Within DFT (PBEsol), cubic Fr2RbLuF6 (Fm-3m, No. 225) is found to have a compression modulus of 32 GPa. monoclinic Nb4W3 (Cm, No. 8) was studied in PET-OMAD-S (machine-learned potential), where its isotropic shear modulus μ (Hill approximation) equals 60.82 GPa, its VRH Young's modulus equals 165.7 GPa, its Poisson's ratio (Voigt–Reuss–Hill average) equals 0.362, its longitudinal wave velocity of the polycrystalline aggregate equals 4.635 km/s, its polycrystalline shear wave velocity equals 2.153 km/s and its Debye temperature from elastic wave velocities equals 282.5 K.